First-principles data

## gas-phase reaction AlMe2Cl(AsH3) → AlMe2Cl + AsH3
a collision-limit estimate on r²SCAN-D4//PBE0-D3(BJ) results
remark: not checked against measurements
log10 of an upper bound on the high-pressure rate constant in s⁻¹ at 200 °C: 12.9